First-principles data

Within GGA-PBE, GeNi4Si3 in Pm (constrained to the Pt4GeSi3 lattice) is found to have a D(E) averaged from about 0.2 eV below to about 0.2 eV above EF of 0.376 states/eV per atom.

Within GGA-PBE, CGeSnTi in Pmm2 is found to have a D(E) averaged from about 0.2 eV below to about 0.2 eV above EF of 0.627 states/eV per atom and an average electron speed at the Fermi level of 3.787 10⁵ m/s.

Within GGA-PBEsol, CoRuSi4 in R-3m (pressurized to 20 GPa) is found to have a D(E) averaged from about 0.2 eV below to about 0.2 eV above EF of 0.323 states/eV per atom.

HPW in P-6m2 was studied in r²SCAN+rVV10, where its D(E) averaged from about 0.2 eV below to about 0.2 eV above EF equals 0.254 states/eV per atom.

Within LDA (VWN), CInNb2 MAX phase is found to have a D(E) averaged from about 0.2 eV below to about 0.2 eV above EF of 0.463 states/eV per atom.

Within WC, CoFe in Pm-3m is found to have a D(E) averaged from about 0.2 eV below to about 0.2 eV above EF of 0.753 states/eV per atom, a spin polarization ratio near the Fermi energy of -63.57 % and a highest spin magnetic moment among all atomic sites of 2.708 μB. When it is measured, the ordered moment is 2.9 μB (for Fe).

Sc2ZnSi in P4/mmm (at 4.5 GPa) was studied in r²SCAN, where its D(E) averaged from about 0.2 eV below to about 0.2 eV above EF equals 0.567 states/eV per atom and its average electron speed at the Fermi level equals 3.235 10⁵ m/s.

Within GGA-PBEsol, GePd6Si2 in P-62m (+3% equibiaxial strain in (0001)) is found to have a D(E) averaged from about 0.2 eV below to about 0.2 eV above EF of 0.209 states/eV per atom and a ⟨σ∥⟩ (tension positive) of 2.642 GPa.